crystal, case, functional, Hf–Cl separation at the saddle point for the bond that breaks [angstrom], minimum possible magnitude of the transition state's imaginary frequency [cm^-1], zero-point correction to the activation energy measured from the separated reactants [eV]
bare Cu(111) slab, "reaction HfCl4 → HfCl3* + Cl*, supercell area of 0.88 nm²", r2SCAN+rVV10, 2.95, 50, -0.01